Calculated properties

BiCu₂BS₄ in I4̄
functional: HSE06
heat of formation: -0.28 eV/atom

Pd3Pb3Bi4 in I-43d
functional: r2SCAN+rVV10
heat of formation: -0.14 eV/atom

CaF₂ in P4₂/mnm, no spin
functional: r2SCAN+rVV10
heat of formation: -4.19 eV/atom
measured: CaF2 (Fm-3m): formation enthalpy -290.3 kcal/mol

ordered Mg₁.₅Zn₇.₅GeF₂₀ in P1̄
functional: HSE06
heat of formation: -2.61 eV/atom

Ni4Zn3Pb in P4/nmm
functional: r²SCAN
heat of formation: -0.12 eV/atom

Ta₄HgSe in Pmma
functional: r2SCAN+rVV10
heat of formation: -0.16 eV/atom

Li₂TiN₂ in Pmma
functional: r²SCAN
heat of formation: -1.25 eV/atom

Sc₃AsSe in P4/nmm
functional: r²SCAN
heat of formation: -1.38 eV/atom

Sr3Nb2O7 in Cmcm
functional: r²SCAN
heat of formation: -3.07 eV/atom

ZnInAsTe in Pmn2₁
functional: r2SCAN+rVV10
heat of formation: -0.44 eV/atom

Cu₃Au₂ in I4/mmm
functional: optB86b-vdW
heat of formation: -0.03 eV/atom

FeSbSe in P2₁/c
functional: r2SCAN+rVV10
heat of formation: -0.17 eV/atom

Na₂Zr₈N₉ in R3̄m
functional: r2SCAN+rVV10
heat of formation: -1.78 eV/atom

ScHfTaNbC₄ in P2/m
functional: r²SCAN
heat of formation: -0.87 eV/atom

PrRhS₃ in R3̄
functional: r²SCAN
heat of formation: -1.27 eV/atom

NdZnSbO in P4/nmm
functional: r²SCAN
heat of formation: -1.86 eV/atom